r2SCAN meta-GGA run on Mg2 N3 Ta1 [C2/m] finished: volume = 10 Å³ per atom